Crystal & System & Theory & Vibrational zero-point energy [eV] \\
\hline
gaseous NiCl2(NMe3)⁺ & quartet, in loosely held pieces, cation of: dichloro(trimethylamine)nickel & ωB97X-D3(BJ) & 3.330 \\